{"formula": "trigonal Co2Mn9Pt", "sg": "P-3m1, no. 164", "xc": "TM", "remark": "doubtful: it includes the strain energy of another functional's geometry", "mixing energy relative to Mn3Co and Mn3Pt in the Pm-3m structure [meV atom⁻¹]": 33.01}